Calculations on rutile-type ZrO2 with an optimally tuned hybrid (PBE-based, with a spin-orbit correction) yield a calculated difference between the minimum direct gap and the fundamental gap with the optimally tuned hybrid functional of 0.02 eV.